DFT results

Formula  Space group  Case  Method  Remark  Result
orthorhombic ordered InCl₀.₅Br₀.₅  Amm2  sheet, thickness 1 layer  rev-vdW-DF2  -  hole effective mass mh* harmonically averaged over directions 0.597 mₑ
monoclinic scandium aluminum indium nitride (ScAl₂In₃N₆)  Cm  -  PBE  doubtful  hole effective mass mh* harmonically averaged over directions 0.473 mₑ
In2ScAlN4  P2/m  -  revPBE  -  hole effective mass mh* harmonically averaged over directions 0.469 mₑ
SnCrTe3  -  sheet  PBE  -  hole effective mass mh* harmonically averaged over directions 0.233 mₑ; largest on-site spin moment 2.864 μ_B
monoclinic WMoS₂Se₂  Pm  sheet, thickness 1 layer  LDA  doubtful  hole effective mass mh* harmonically averaged over directions 0.586 mₑ
cubic CsSnCl₃  -  -  PBEsol  -  hole effective mass mh* harmonically averaged over directions 0.065 mₑ
orthorhombic Al₂InGaAs₂Sb₂  Pmm2  -  PBE+D3(BJ)  doubtful: the gap is so narrow that the bands may be inverted  hole effective mass mh* harmonically averaged over directions 0.085 mₑ
monoclinic Al₆PSb₅  Pm  -  mBJ  -  hole effective mass mh* harmonically averaged over directions 0.252 mₑ
orthorhombic SnGe₂SiO₈  Pmmm  -  r2SCAN  -  hole effective mass mh* harmonically averaged over directions 1.557 mₑ
monoclinic ZnTiAs₂S₈  C2  -  r2SCAN+D3(BJ)  -  hole effective mass mh* harmonically averaged over directions 1.010 mₑ
trigonal barium strontium tin oxide (BaSr₂Sn₃O₉)  P-3m1  -  PBEsol  -  hole effective mass mh* harmonically averaged over directions 1.002 mₑ
monoclinic magnesium zinc cadmium oxide (Mg₂Zn₅CdO₈)  Pm  -  WC  -  hole effective mass mh* harmonically averaged over directions 0.670 mₑ; energy of mixing ΔE_mix (reference states: MgZn₃O₄ and MgCd₃O₄, both in space group Pm) 14.12 meV per atom